First-principles data

crystal; symmetry; theory; atomic volume [Å³/atom]
SnHgNa2Se4; Pmn21; DFT-r2SCAN; 31.1
Fe2MnO6; P312; DFT-r2SCAN; 9.3
Ni3Sr2Se2; R-3m; DFT-r2SCAN; 21.1
K2MnBr6; Fm-3m; r²SCAN+U; 30.5